{"compound": "surface Ta vacancy on C40-TaSi2(11-20) with Si/Ta termination", "system": "lowest-energy termination, no surface reconstruction", "method": "r2SCAN", "remark": "not checked against measurements; a lower path may exist; a lower form of the defect may exist; may not be converged with the cell's size; this ideal face wouldn't be stable in equilibrium", "harmonic TST attempt frequency for the hop across [001] [THz]": 190, "magnitude of the imaginary frequency at the saddle point, across [001] [THz]": 1.6}
{"compound": "cobalt monosilicide (CoSi)", "space_group": "P2_13, No. 198", "system": "vacancy on the silicon sublattice", "method": "r2SCAN", "remark": "not checked against measurements; the vibrations' electronic state is unsure", "attempt frequency from Vineyard theory [THz]": 13}
{"compound": "the Si adatom on Ni/Si-terminated fluorite NiSi2(110)", "system": "ideal cut", "method": "r2SCAN", "remark": "not checked against measurements; this ideal face wouldn't be stable in equilibrium", "jump attempt frequency along [-110] in Vineyard's harmonic transition state theory [THz]": 12, "ν_imag at the saddle point (magnitude), along [-110] [THz]": 1.6}
{"compound": "Lu adatom on a CrB-type LuSi(010) surface whose outermost layer is lutetium", "system": "lowest-energy termination, no surface reconstruction", "method": "r2SCAN", "remark": "not checked against measurements; uses lower magnetic states in which it wasn't relaxed; this ideal face wouldn't be stable in equilibrium", "harmonic TST attempt frequency for the hop across [001] [THz]": 6.6, "magnitude of the imaginary frequency at the saddle point, across [001] [THz]": 0.4}